DFT results

Compound; Space group; System; Method; Effective mass of electrons [m_e]; measured
tetragonal AgInSiS4; #82; -; HSE06 with spin-orbit coupling where it matters, over all directions; 0.30; -
orthorhombic CdSbSe2Cl; #62; -; r2SCAN+rVV10, without spin-orbit coupling, over all directions; 0.36; -
cubic zinc tin oxide Zn2Sn3O8; #212; -; r2SCAN, without spin-orbit coupling, over all directions; 0.26; -
TlSe-type TlInS2; I4/mcm; -; HSE06 with spin-orbit coupling where it matters, over all directions; 0.40; -
monoclinic Li2SbF5; #8; carriers: electrons; HSE06 without spin-orbit coupling, over all directions; 1.35; -
monoclinic potassium zinc oxide K2Zn3O4; #15; -; HSE06 with spin-orbit coupling where it matters, over all directions; 0.35; -
rutile stannic oxide; #136; -; r2SCAN, without spin-orbit coupling, over all directions; 0.22; electron mass = 0.3 m_e (density-of-states)
hexagonal YGaO3; #185; -; r2SCAN, without spin-orbit coupling, over all directions; 0.41; -